[PET-OMat-S (machine-learned potential)] V2W [I4/mmm, no. 139], titanium incorporated on the vanadium sublattice, 1 in 18: substitution energy E_sub = 0.32 eV
[MACE-MPA-0 (machine-learned potential)] CsCaI3 [Cmcm], Br substituting for I (5-fold site), 1 in 18: substitution energy E_sub = -0.55 eV
[PBEsol] beta-Mn-type Mo3Al2C, cadmium incorporated on the molybdenum sublattice, 1 in 12: substitution energy E_sub = 2.06 eV
[PBEsol] Sc2CoPt3Si4 [P-4m2], As substituting for Si (site 3 of 3), 1 in 16: substitution energy E_sub = 0.62 eV
[HSE06] LaAu4ZnAl2 [R-3m, no. 166], tin incorporated on the zinc sublattice, 1 in 4 (remark: doubtful): substitution energy E_sub = 1.06 eV
[LDA] hexagonal Laves phase Be2W, chromium incorporated on the tungsten sublattice, 1 in 12 (remark: doubtful: it includes the strain energy of another functional's geometry): substitution energy E_sub = 0.49 eV
[WC] Li2Ba2SbBi [P-6m2, no. 187], selenium incorporated on the bismuth sublattice, 1 in 4 (remark: doubtful: it includes the strain energy of another functional's geometry): substitution energy E_sub = -1.01 eV
[PBEsol] ZrRh5Si [P4/mmm, no. 123], silver incorporated on the rhodium sublattice (11-fold site), 1 in 20: substitution energy E_sub = 0.73 eV
[LDA] Au8Cu4Bi [C2/m, no. 12], silver incorporated on the gold sublattice (14-fold site), 1 in 16 (remark: doubtful: it includes the strain energy of another functional's geometry): substitution energy E_sub = 0.07 eV
[PBEsol] Mn2Sn3O8 [C2/m, no. 12], nitrogen incorporated on the oxygen sublattice (next to 3 Sn), 1 in 16: substitution energy E_sub = 3.29 eV
[r2SCAN] V6RuCo [Pm-3, no. 200], nickel incorporated on the cobalt sublattice, 1 in 4: substitution energy E_sub = -0.10 eV
[r2SCAN] ordered Hf1.5Zr0.5BiAs [P3m1, no. 156], lead incorporated on the arsenic sublattice (next to 6 Hf), 1 in 8: substitution energy E_sub = 2.81 eV
[r2SCAN] Ba2YZrO6 [C2/m, no. 12], sulfur incorporated on the oxygen sublattice (5-fold site), 1 in 18 (remark: doubtful): substitution energy E_sub = 2.78 eV
[PBEsol] SrGa3Al4 [P4/mmm, no. 123], tin incorporated on the aluminum sublattice, 1 in 16 (remark: doubtful): substitution energy E_sub = 0.41 eV
[PBEsol] EuCu3Mn4O12 [Im-3], Fe substituting for Mn, 1 in 8 (remark: not the ground state): substitution energy E_sub = 1.42 eV
[BEEF-vdW] V5S4 [I4/m, no. 87], palladium incorporated on the vanadium sublattice (7-fold site), 1 in 15 (remark: doubtful: it includes the strain energy of another functional's geometry): substitution energy E_sub = 1.62 eV